Simulation summary

zinc-blende CdSe(110) surface (F-43m), 6.6 Å thick film; HSEsol; calculated band gap Eg: 2.29 eV; vs experimental value: bulk CdSe (zincblende, F-43m): band gap 1.7 eV (300 K)
Al2GaInP4(010) surface (Cm), 6.0 Å thick film; PET-MAD-S 1.6 (machine-learned potential); surface formation energy: 0.93 J m-2